Calculations on rhombohedral Ga2B2N3Sb [R3m] with vdW-DF2 yield a formation energy per atom of 0.10 eV atom⁻¹.